Computed values

We ran PBEsol on cation-codoped polar orthorhombic HfO2 containing La (9.38% of cation sites) and V (9.38% of cation sites) (fully relaxed Hf26La3V3O64 supercell, one special quasi-random structure) (remark: the polar phase is strongly distorted) and found that its orientationally averaged static dielectric constant, clamped cell is 30.7, its ε11^S (static, a = long axis) is 24.2, its strain-clamped static dielectric constant εbb is 31.5 and its static relative permittivity εr along the polar c-axis at constant strain is 36.3.